Task: estimate the DFT-r2SCAN result for orthorhombic BaV$_3$O$_6$ in Immm, orthorhombic.
Answer: volume 12 Å³ per atom